{"formula": "fluorinated α-Al2O3(0001), with 10.2 F per nm²", "case": "reaction AlCl2* + F* + HCl(g) → AlCl3* + HF(g) at a top Al atom (originally bonded to 3 F and 3 O), in a rebuilt form of the surface, 1.37 nm² cell", "xc": "r2SCAN+rVV10", "remark": "not checked against measurements; a state may be metastable; the starting site has a lower form; the surface has many rebuilt forms, and lower ones may exist", "reaction energy of the ligand's uptake [eV]": 0.62}
{"formula": "amorphous-phase HfO₂, θ(F) = 6.7 nm⁻²", "case": "reaction HfH2* + F* + H2(g) → HfH3* + HF(g) at a top Hf atom (originally bonded to 5 F and 1 O), cell area 1.19 nm²", "xc": "HSE06-D3(BJ)//r2SCAN+rVV10", "remark": "not checked against measurements; one patch of a glass that a learned potential made; the surface is metastable, as it has a lower form", "reaction energy of the ligand's uptake [eV]": 1.87}
{"formula": "α-AlF₃(011̄2) carrying one AlF₃ adspecies", "case": "reaction AlBr2* + F* + SiBr4(g) → AlBr3* + SiFBr3(g) at the added Al atom (originally bonded to 5 F), cell area 1.92 nm²", "xc": "HSE06-D3(BJ)//r2SCAN+rVV10", "remark": "not checked against measurements; a state may be metastable", "reaction energy of the ligand's uptake [eV]": -0.10}
{"formula": "amorphous HfF₄", "case": "reaction Hf(C2H5)2* + F* + C2H6(g) → Hf(C2H5)3* + HF(g) at a top Hf atom (originally bonded to 6 F), cell area 1.39 nm²", "xc": "ωB97M-V//r2SCAN+rVV10", "remark": "not checked against measurements; one site of one small amorphous model", "reaction energy of the ligand's uptake [eV]": 2.84}
{"formula": "β-ZrF₄(100) surface", "case": "reaction Zr(acac)* + F* + Hacac(g) → Zr(acac)2* + HF(g) at a top Zr atom (originally bonded to 6 F), cell area 1.54 nm²", "xc": "HSE06-D3(BJ)//r2SCAN+rVV10", "remark": "not checked against measurements; crowded by its periodic images", "reaction energy of the ligand's uptake [eV]": -0.37}
{"formula": "fluorinated β-Ga₂O₃(010) with 11.6×10¹⁴ F/cm²", "case": "reaction Ga(acac)* + F* + Hacac(g) → Ga(acac)2* + HF(g) at a top Ga atom (originally bonded to 3 F and 2 O), cell area 1.37 nm²", "xc": "HSE06-D3(BJ)//r2SCAN+rVV10", "remark": "not checked against measurements; a state may be metastable; the surface is metastable, as it has a lower form", "reaction energy of the ligand's uptake [eV]": -0.20}